Simulation summary

Task: estimate the TPSS result for barium iodide (BaI₂) (Fm3̄m).
Answer: Poisson's ratio (Hill average) 0.326, longitudinal speed of sound in a polycrystal 2.561 km/s, transverse speed of sound in a polycrystal 1.301 km/s and elastic Debye temperature 119.3 K

Q: What does PBEsol give for CoNiGeSi (Pmmm) (under an applied pressure of 9 GPa)?
A: The density of states within about 0.2 eV of the Fermi level is 0.549 states/eV per atom and the mean Fermi velocity is 4.726 10⁵ m/s.

Task: estimate the PBE result for Al2CS (R3m) (-1% biaxial strain in the (0001) plane).
Answer: lattice constant a 3.421 Å, lattice constant c 18.31 Å, density 2.632 g/cm³, mean distance to the nearest neighbour 2.036 Å, shortest distance from C to its first shell of neighbours 1.913 Å and longest distance from C to its first shell of neighbours 2.008 Å

Task: estimate the MACE-MPA-0 (machine-learned potential) result for antiperovskite La₃InN (Pm3̄m) (remark: without LO-TO splitting).
Answer: top optical phonon 170 cm-1